Calculated properties

We ran ωB97X-D3(BJ) on gaseous WO2(OH)⁺ (singlet, cation of: hydroxodioxotungsten) and found that its Hirshfeld charge on W is 1.34 e, its partial charge (Hirshfeld) per terminal O on the central W is -0.20 e and its Hirshfeld charge on the OH ligand is 0.05 e.
We ran transition-state theory on PBEsol with r2SCAN+rVV10's prefactor on a single Ru adatom on Mo(110) with Pb in a quarter of its top layer (remark: not checked against measurements; the adatom is metastable, as it's lower once it enters or rearranges the surface; the added element's arrangement is assumed) and found that its single-path hopping rate in the most favorable direction at 25 °C is 2.7e-11 s⁻¹, its single-path hopping rate in the most favorable direction at 100 °C is 9.6e-07 s⁻¹, its single-path hopping rate in the most favorable direction at 250 °C is 0.15 s⁻¹ and its single-path hopping rate in the most favorable direction at 400 °C is 110 s⁻¹.